Calculated properties

Calculations on gaseous ZrF4 (name: zirconium tetrafluoride) with binary-encounter-Bethe (BEB) theory on G0W0 levels//ωB97X-D3(BJ) (remark: not checked against measurements) yield a total electron-impact ionization cross section at 500 eV of 5.11 Å² and a total electron-impact ionization cross section at 1000 eV of 3.26 Å².